Calculated properties

Sr2SnSb2 [P4/mbm], (100) surface, 12.3 Å film; r²SCAN; E<sub>surf</sub> 0.35 J/m^2